Computed values

Formula	Symmetry	Case	Theory	Remark	Substitution energy [eV]
tetragonal YSe	I4/mmm	P replacing Se (PSe), -2.4% biaxial strain in the (001) plane, 1/16 doping	r2SCAN meta-GGA	doubtful: it includes the strain energy of another functional's geometry	-0.38